Computed values

wurtzite gallium monophosphide | r²SCAN | Fröhlich polaron binding energy Ep (hole) 11 meV | electron Fröhlich polaron binding energy 7 meV
ordered Ge₀.₂₅Si₀.₇₅ in P4̄m2 | r²SCAN | Fröhlich polaron binding energy Ep (hole) 0.0 meV | electron Fröhlich polaron binding energy 0.0 meV
ordered Hf₀.₂₅Zr₀.₇₅O₂ in P1̄ | r²SCAN | Fröhlich polaron binding energy Ep (hole) 283 meV | electron Fröhlich polaron binding energy 242 meV
Zn3BeO4 in Pmn21 | r²SCAN | Fröhlich polaron binding energy Ep (hole) 208 meV | electron Fröhlich polaron binding energy 82 meV
B-type yttrium sesquioxide | r²SCAN | Fröhlich polaron binding energy Ep (hole) 317 meV | electron Fröhlich polaron binding energy 210 meV
lanthanum orthovanadate (LaVO₄) in P4/nbm | r²SCAN | Fröhlich polaron binding energy Ep (hole) 281 meV | electron Fröhlich polaron binding energy 166 meV
wurtzite magnesium telluride in P6₃mc | r²SCAN | Fröhlich polaron binding energy Ep (hole) 47 meV | electron Fröhlich polaron binding energy 20 meV
Mg3CdTe4 in P-43m | r²SCAN | Fröhlich polaron binding energy Ep (hole) 34 meV | electron Fröhlich polaron binding energy 16 meV
Cu3PS4 in Pmn21 | r²SCAN | Fröhlich polaron binding energy Ep (hole) 11 meV | electron Fröhlich polaron binding energy 10 meV
Sr₂ZnO₃ in C2/c | r²SCAN | Fröhlich polaron binding energy Ep (hole) 299 meV | electron Fröhlich polaron binding energy 108 meV
RbBiO₂ in C2/c | r²SCAN | Fröhlich polaron binding energy Ep (hole) 189 meV | electron Fröhlich polaron binding energy 132 meV
monoclinic indium orthotantalate | r²SCAN | Fröhlich polaron binding energy Ep (hole) 250 meV | electron Fröhlich polaron binding energy 180 meV
Sr3(BO3)2 in R-3c | r²SCAN | Fröhlich polaron binding energy Ep (hole) 354 meV | electron Fröhlich polaron binding energy 143 meV
ordered CdTe₀.₈₇₅Se₀.₁₂₅ in F4̄3m | r²SCAN | Fröhlich polaron binding energy Ep (hole) 16 meV | electron Fröhlich polaron binding energy 7 meV
Ca2TiO4 in Pnma | r²SCAN | Fröhlich polaron binding energy Ep (hole) 372 meV | electron Fröhlich polaron binding energy 198 meV
ordered CaSe₀.₅S₀.₅ in R3̄m | r²SCAN | Fröhlich polaron binding energy Ep (hole) 68 meV | electron Fröhlich polaron binding energy 57 meV